Simulation summary

When the reaction Ir(EtCp)(chd)* + O* → Ir(cyclo[CH2CHCHCHCHCH])(EtCp)* + OH* on Ir(111) (chd: 1,3-cyclohexadiene) is calculated with rev-vdW-DF2 (remark: this method missed its lab check), the activation barrier from reactants adsorbed at infinite separation is 1.29 eV. We ran optB88-vdW//rev-vdW-DF2 on the reaction Ru(Cp)* + H* → Ru* + CpH* on Ru(10-15) (remark: the same calculation in rev-vdW-DF2 missed its lab check; the saddle is only one stage's, and another may be higher; the barrier may be far too high, as the path may not begin at the reactant's lowest pose; DFT didn't follow the whole path) and found that its activation barrier from reactants adsorbed at infinite separation is 1.64 eV. We ran RPBE//rev-vdW-DF2 on the MoO(OH)Cl2 + H → MoOCl2 + H2O reaction with all species adsorbed on Mo(110) (remark: the saddle is only one stage's, and another may be higher; DFT didn't follow the whole path; further bonds break past the saddle) and found that its activation barrier from reactants adsorbed at infinite separation is 1.16 eV. When the surface reaction WCl6(ads) + AlH2(ads) → WCl5(ads) + AlH2Cl(ads) on W(110) is calculated with optB88-vdW//rev-vdW-DF2 (remark: the same calculation in rev-vdW-DF2 missed its lab check; only an estimate, as no saddle converged), the activation barrier from reactants adsorbed at infinite separation is 0.34 eV. We ran RPBE//rev-vdW-DF2 on the reaction Zn(C2H5)* + H* → Zn* + C2H6* on Co(0001) and found that its activation barrier from reactants adsorbed at infinite separation is 1.77 eV. We ran r2SCAN+rVV10//rev-vdW-DF2 on the reaction TiF4* + SiH3* → TiF3* + SiH3F* on Si-terminated C49-TiSi2(021) (axes a < c < b) (remark: the same calculation in rev-vdW-DF2 missed its lab check; only an estimate, as no saddle converged; further bonds break past the saddle) and found that its activation barrier from reactants adsorbed at infinite separation is 0.43 eV. When the reaction MoO2Cl2* + Si* → MoO2Cl* + SiCl* on Si-terminated hexagonal MoSi2(10-11) is calculated with rev-vdW-DF2 (remark: this method missed its lab check), the activation barrier from reactants adsorbed at infinite separation is 0.95 eV. We ran r2SCAN+rVV10//rev-vdW-DF2 on the reaction cyclo[CH2CH2CHCHCH2CHCHCH]* + O* → cyclo[CH2CHCHCH2CHCHCHCH]* + OH* on Cu(111) (remark: the same calculation in rev-vdW-DF2 missed its lab check) and found that its activation barrier from reactants adsorbed at infinite separation is 0.62 eV. When RhCl(CO)2* + O* → RhCl(CO)* + CO2* over Rh(111) at an O precoverage of 6.0 per nm² (1.01 nm² cell) is calculated with optB88-vdW//rev-vdW-DF2 (remark: the same calculation in rev-vdW-DF2 missed its lab check on clean surfaces' barriers; the layer rearranges into a higher form than its reference, and a lower one may exist; the barrier may be too low, as DFT didn't follow the whole path), the activation barrier from reactants adsorbed at infinite separation is 1.37 eV. When the reaction H2* + O* → OH* + H* on Si-terminated tetragonal WSi2(112) is calculated with optB88-vdW//rev-vdW-DF2 (remark: the same calculation in rev-vdW-DF2 missed its lab check; the surface itself rearranges), the activation barrier from reactants adsorbed at infinite separation is 0.81 eV. When the surface reaction Al(CH3)3F* + TiF3* → Al(CH3)2F* + Ti(CH3)F3* on the Al-terminated γ-TiAl(110) surface is calculated with r2SCAN+rVV10//rev-vdW-DF2 (remark: the same calculation in rev-vdW-DF2 missed its lab check; the energy of spin polarization is rev-vdW-DF2's; a lower minimum lies just before the saddle; the slab's lower magnetic state isn't used), the activation barrier from reactants adsorbed at infinite separation is 0.46 eV. We ran rev-vdW-DF2 on the reaction Al(CH3)3F* + TiF3* → Al(CH3)2F* + Ti(CH3)F3* on the Al-terminated Al3Ti(110) surface (remark: this method missed its lab check) and found that its activation barrier from reactants adsorbed at infinite separation is 0.13 eV. When the MoH* + H* → Mo* + H2* step on the Si-terminated (110) facet of Mo3Si is calculated with RPBE//rev-vdW-DF2 (remark: the saddle is only one stage's, and another may be higher; DFT didn't follow the whole path), the activation barrier from reactants adsorbed at infinite separation is 0.74 eV. We ran r2SCAN+rVV10//rev-vdW-DF2 on the surface reaction NH3* + F* → NH2* + HF* on the Al-terminated Al3Ta(110) surface (remark: the same calculation in rev-vdW-DF2 missed its lab check; a lower minimum lies just before the saddle) and found that its activation barrier from reactants adsorbed at infinite separation is 1.53 eV.